DFT results

Q: What does DFT-r2SCAN give for Sr2MgCrN4 [#59]?
A: The electronic permittivity is 5.63, the ionic permittivity is 8.96, the refractive index is 2.37, the birefringence is 0.162, the reflectance below the gap is 0.166 and the electronic polarisability is 17.4 Å³ per formula unit.

Q: What does DFT-HSE06 give for Li3NbO4 [#31]?
A: The electronic permittivity is 2.99, the refractive index is 1.73, the birefringence is 0.056, the reflectance below the gap is 0.071 and the electronic polarisability is 8.48 Å³ per formula unit.

Task: estimate the DFT-r2SCAN result for GaF3 [#167].
Answer: electronic permittivity 2.23, ionic permittivity 3.86, refractive index 1.49, birefringence 0.009, reflectance below the gap 0.039 and electronic polarisability 3.19 Å³ per formula unit
As measured, it has a refractive index of 1.457 (at 589 nm).

Q: What does r²SCAN and r²SCAN+rVV10 give for AgInSiSe4 [#82]?
A: The electronic permittivity is 7.10, the ionic permittivity is 2.86, the refractive index is 2.66, the birefringence is 0.019, the reflectance below the gap is 0.206 and the electronic polarisability is 28.4 Å³ per formula unit.